Simulation summary

Within PBE, MgCdPb2O4 (Pm) is found to have an effective mass of electrons of 0.60 m_0.